At the DFT (r2SCAN) level, an O atom (bonded to 2 Ga and 1 Zn; 2.19 Å from the defect) at interstitial H (charge -1; as a hydroxyl; nearest metals Ga at 2.4 Å, Ga at 2.5 Å, Zn at 2.8 Å, Ga at 2.9 Å and Ga at 3.1 Å) in amorphous InGaZnO4 (remark: not checked against measurements; a learned potential made the glass; metals trap two of the electrons, and in HSE06 such forms are almost never as stable as charge +1; without the cell's charged background, about 0.2 eV higher per unit of positive charge; with the core hole its sign may differ) shows an initial-state O 1s binding-energy shift (relative to its element's mean in the defect-free film) of 0.32 eV and an initial-state O 1s binding-energy shift (relative to the same atom without the defect) of 0.20 eV.